Calculated properties

Formula; Space group; Case; Functional; Remark; Result
CuPtNiAl3; P4mm; -; DFT-PBEsol; -; atomic volume 13.0 A^3/atom
Ga2Se2Te; Immm; -; DFT-r2SCAN; -; "crystallographic density Dx 5.644 g/cm3; average nearest-neighbor distance ⟨dNN⟩ 2.547 Å; a-axis lattice constant 3.685 Å; lattice constant b 5.612 Å; lattice parameter c 12.10 Å; ⟨d⟩ from the Ga site to its 6 NNs 2.707 Å"
hexagonal NiRu2Mo; #187; P = 1.5 GPa; DFT-r2SCAN; -; "a-axis lattice constant 2.713 Å; lattice parameter c 8.379 Å; crystallographic density Dx 11.09 g/cm3; average nearest-neighbor distance ⟨dNN⟩ 2.584 Å; minimum distance from Ru to its nearest neighbors 2.552 Å; longest Ru bond length in the first coordination shell 2.713 Å"
tetragonal Co2CaSiSb; #107; -; rMS-RPBEl; doubtful: it includes the strain energy of another functional's geometry; formation energy per atom -0.41 eV atom⁻¹
tetragonal AlTiSe; #129; -; DFT-r2SCAN; -; "c33 153.9 GPa; c44 54.70 GPa; Voigt-Reuss-Hill Poisson ratio ν_VRH 0.295"
CrMoSi4C6; P3m1; -; AM05; -; theoretical bandgap energy 0.00 eV
monoclinic ordered Mg0.5Zn0.5Se; #8; -; DFT-PBEsol; -; "hole effective mass (harmonic mean over directions) 0.349 mₑ; Voigt–Reuss–Hill shear modulus 20.11 GPa; E_VRH 53.82 GPa; maximum phonon frequency at Γ (simulation cell) 298.6 cm-1; Voigt-Reuss-Hill Poisson ratio ν_VRH 0.338; longitudinal acoustic velocity (polycrystalline average) 4.399 km s⁻¹"
rhombohedral AgBaF6; #166; -; DFT-HSE06; -; theoretical bandgap energy 0.00 eV
orthorhombic AlWV; #63; -; PET-OMat-S (machine-learned potential); -; bulk modulus B0 184 GPa
orthorhombic SnPt2Ba2SbGe4; #38; -; DFT-HSE06; doubtful: the average over energy may be far from the value at the Fermi level itself, and can even change the other way; near-Fermi-level density of states (DOS, window half-width ≈ 0.4 eV) 0.287 states/eV per atom
tetragonal Ir2Ti2Ca; #139; -; DFT-r2SCAN; -; atomic volume 19.4 A^3/atom
orthorhombic AlMo; #65; lattice parameters set to NbAl values; WC+SOC; -; "near-Fermi-level density of states (DOS, window half-width ≈ 0.2 eV) 0.867 states/eV per atom; average vF 5.385 10⁵ m/s"